Ta₅B₆ (space group Cmmm), aluminum dissolved at low concentration by r²SCAN (remark: it replaces Ta) => heat of solution at saturation 0.84 eV, change of volume -2.6 Å³ per solute atom
Pt₂Te₃ (space group R-3m), iridium dissolved at low concentration by r2SCAN+rVV10 (remark: it replaces Pt) => heat of solution at saturation 0.03 eV, change of volume -2.2 Å³ per solute atom
dimolybdenum carbide (space group Pbcn), aluminum dissolved at low concentration by r²SCAN (remark: it replaces Mo) => heat of solution at saturation 1.06 eV, change of volume -1.3 Å³ per solute atom
delta-tantalum nitride (space group Fm-3m), ruthenium dissolved at low concentration by r²SCAN (remark: it replaces Ta) => heat of solution at saturation 2.51 eV, change of volume -0.9 Å³ per solute atom
Mo₂RuB₂ (space group Pnnm), dilute O_B center by r²SCAN => heat of solution at saturation 3.70 eV, change of volume 3.2 Å³ per solute atom
β1-Cu3Al (space group Fm-3m), dilute Ca solute by r²SCAN (remark: it replaces Al) => heat of solution at saturation 2.12 eV, change of volume 12.6 Å³ per solute atom
DyTiGe (space group P4/nmm), indium dissolved at low concentration by r²SCAN (remark: it replaces Ge) => heat of solution at saturation 0.46 eV, change of volume 9.4 Å³ per solute atom
W2N (space group P63/mmc), dilute Ag solute by r²SCAN (remark: it replaces W) => heat of solution at saturation 2.00 eV, change of volume 1.2 Å³ per solute atom
ErCd3 (space group Cmcm), dilute As solute by r²SCAN (remark: it replaces Cd) => heat of solution at saturation 1.67 eV, change of volume -2.8 Å³ per solute atom
cubic mercury telluride (space group F-43m), magnesium dissolved at low concentration by r2SCAN+rVV10 (remark: it replaces Hg) => heat of solution at saturation 0.11 eV, change of volume -2.7 Å³ per solute atom
Mn₅SiB₂ (space group I4/mcm), niobium dissolved at low concentration by r²SCAN (remark: it replaces Mn) => heat of solution at saturation 0.69 eV, change of volume 8.2 Å³ per solute atom, solute moment -0.2 μB
D8m pentamolybdenum trisilicide, zinc dissolved at low concentration by r²SCAN (remark: it replaces Si) => heat of solution at saturation 0.39 eV, change of volume 1.9 Å³ per solute atom